Task: estimate the PBEsol+DMFT result for Ba2CrNbO6 (space group Fm-3m, cubic) (uniaxially strained by -0.8% along [111]) (remark: not the ground state).
Answer: largest long-lived d-shell local moment in the paramagnetic state 2.877 μB and largest instantaneous d-electron local moment 3.039 μB

Task: estimate the PBEsol+DMFT result for PbCa2CuSi2O8 (space group P-3m1, trigonal) (keeping the BaCa2CuSi2O8 lattice).
Answer: largest long-lived d-shell local moment in the paramagnetic state 0.925 μB and largest instantaneous d-electron local moment 0.964 μB

Task: estimate the PBEsol+DMFT result for TiV3S2Se4Te2 (space group P3m1, trigonal).
Answer: largest long-lived d-shell local moment in the paramagnetic state 0.620 μB, largest instantaneous d-electron local moment 1.887 μB and quasiparticle mass renormalisation 1.590

Q: What does PBEsol+DMFT give for ZrNb3CrN5 (space group R3m)?
A: The largest long-lived d-shell local moment in the paramagnetic state is 2.471 μB and the largest instantaneous d-electron local moment is 2.800 μB.

Q: What does PBEsol+DMFT give for Mo4MnGaSe8 (space group F-43m) (-3% biaxial strain in the (111) plane, other dimensions held)?
A: The largest long-lived d-shell local moment in the paramagnetic state is 3.009 μB and the largest instantaneous d-electron local moment is 3.227 μB.

Task: estimate the PBEsol+DMFT result for Fe2PtMn3Ni2 (space group R3m, rhombohedral).
Answer: largest long-lived d-shell local moment in the paramagnetic state 1.341 μB, largest instantaneous d-electron local moment 2.457 μB and quasiparticle mass renormalisation 2.343

Q: What does PBEsol+DMFT give for CsCuIrCl6 (space group P312, trigonal)?
A: The largest long-lived d-shell local moment in the paramagnetic state is 0.003 μB, the largest instantaneous d-electron local moment is 0.104 μB and the quasiparticle mass renormalisation is 1.000.

Task: estimate the PBEsol+DMFT result for Fe5Sn2Si (space group Cmmm, orthorhombic) (uniaxially strained by +1.5% along [010]) (remark: not the ground state).
Answer: largest long-lived d-shell local moment in the paramagnetic state 2.287 μB, largest instantaneous d-electron local moment 2.568 μB and quasiparticle mass renormalisation 2.062